monoclinic Pt3Pd4Au (space group #12), neutral Pd monovacancy (next to 3 Au, 4 Pd and 5 Pt), 32-atom cell
functional: r2SCAN
mean outward shift of the defect site's first shell of neighbours: -0.051 Å
largest shift of a host atom: 0.086 Å

monoclinic ordered Mg0.375Zn0.625O (space group #6), neutral O monovacancy (site 4 of 8), 32-atom cell
functional: r2SCAN
mean outward shift of the defect site's first shell of neighbours: -0.172 Å
largest shift of a host atom: 0.254 Å

orthorhombic Ba2As (space group #62), neutral Ba monovacancy (9-fold site), 24-atom cell
functional: r2SCAN
mean outward shift of the defect site's first shell of neighbours: -0.097 Å
largest shift of a host atom: 0.656 Å

tetragonal Sr2Ag3In4Sn (space group #115), neutral antisite Sr on the In sublattice (site 1 of 3), 30-atom cell
functional: r2SCAN
mean outward shift of the defect site's first shell of neighbours: 0.184 Å
largest shift of a host atom: 0.195 Å

RbTe (space group P-62m), neutral Rb vacancy (site 1 of 2), 36-atom cell
functional: r2SCAN
mean outward shift of the defect site's first shell of neighbours: 0.122 Å
largest shift of a host atom: 0.207 Å

trigonal Sr3Cu4As4 (space group #164), neutral As monovacancy (3-fold site), 33-atom cell
functional: r2SCAN
mean outward shift of the defect site's first shell of neighbours: 0.063 Å
largest shift of a host atom: 0.064 Å

rhombohedral GaBSb2 (space group #160), neutral Sb monovacancy (next to 1 B and 3 Ga), 28-atom cell
functional: PBEsol
mean outward shift of the defect site's first shell of neighbours: -0.431 Å
largest shift of a host atom: 0.706 Å

BaSrMn2O5 (space group P4/mmm), neutral O vacancy (site 1 of 2), 36-atom cell
functional: r2SCAN
remark: not the ground state
mean outward shift of the defect site's first shell of neighbours: 0.082 Å
largest shift of a host atom: 0.082 Å

monoclinic ordered Ge0.8Si0.2 (space group #8), neutral Si monovacancy (site 2 of 2), 50-atom cell
functional: r2SCAN
mean outward shift of the defect site's first shell of neighbours: -0.239 Å
largest shift of a host atom: 0.336 Å

InGaAsSb (space group Pmn21), neutral Sb-on-As antisite, 32-atom cell
functional: r2SCAN
mean outward shift of the defect site's first shell of neighbours: 0.135 Å
largest shift of a host atom: 0.146 Å

trigonal MgScCu2Ga2 (space group #164), neutral antisite Mg on the Cu sublattice, 36-atom cell
functional: r2SCAN
mean outward shift of the defect site's first shell of neighbours: 0.066 Å
largest shift of a host atom: 0.201 Å

hexagonal NbNiSn (space group #194), neutral Sn monovacancy, 36-atom cell
functional: r2SCAN
mean outward shift of the defect site's first shell of neighbours: -0.082 Å
largest shift of a host atom: 0.269 Å